r2SCAN+rVV10 predicts that monoclinic MgGeI4 [P2/m, No. 10] has an electron band mass of 0.49 m_0.